Computed values

HSE06 gives Ga2AlP3(010) (space group Cc) (11.6 Å thin film) a calculated smallest direct gap of 2.477 eV.
MACE-MPA-0 (machine-learned potential) predicts that a neutral O-site vacancy in NpOSe (space group P4/nmm) (relative to the pure elements, supercell of 24 atoms) has a ΔE_f of 4.7 eV.